DFT results

| Formula | Space group | System | Functional | Remark | Result |
|---|---|---|---|---|---|
| MgCd2Te3 | C2 | shear strain of +4.5% between the [100] and [010] directions | hybrid DFT (HSE06) | - | theoretical smallest direct gap 1.580 eV |
| C6H12N2O8 | P-1 | - | r2SCAN+D3(BJ) | - | formation energy from the elements -0.8 eV atom⁻¹ |
| NbSnPtSe6 | R3 | - | rVV10 | - | electronic density of states near the Fermi level (within about 0.2 eV) 0.460 states/eV per atom |
| Zn2GeVAs4 | I-42m | - | PBEsol+DMFT | not the ground state | largest persistent d-electron local moment in the paramagnet 1.216 μB; max. instantaneous d moment 2.110 μB; quasiparticle mass enhancement 2.603 |